Simulation summary

β-gallium oxide in C2/m, monoclinic, osmium substituting for gallium (Os_{Ga}), q = +2, S = 3/2, 6-fold coordinated Ga site with a mean O–Ga distance of 2.00 Å, approximate Cs symmetry / DD-PBE0 on HSE06 geometries / net spin on all the Ga atoms 0.07 electrons / net spin on all the O atoms 0.83 electrons / net spin on all the Os atoms 2.10 electrons
wurtzite GaN in P63mc, In on Ga's site next to a vacancy of Ga, charge -1, spin 1, about Cs symmetry / HSE06 hybrid DFT / net spin on all the Ga atoms -0.03 electrons / net spin on all the In atoms 0.00 electrons / net spin on all the N atoms 2.03 electrons
HZO in Pc, monoclinic, complex of nitrogen substituting for oxygen and gallium substituting for hafnium (N_{O}–Ga_{Hf}), polar orthorhombic phase, alternating Hf/Zr (001) layers, charge state -1, S = 1/2, O site coordinated by 2 Hf and 1 Zr (average distance 2.11 Å), approximately C1 symmetry / PBEsol on HSE06 geometries (remark: this charge is never the stable one) / net spin on all the Ga atoms -0.01 electrons / net spin on all the Hf atoms 0.00 electrons / net spin on all the N atoms 0.80 electrons / net spin on all the O atoms 0.21 electrons / net spin on all the Zr atoms -0.01 electrons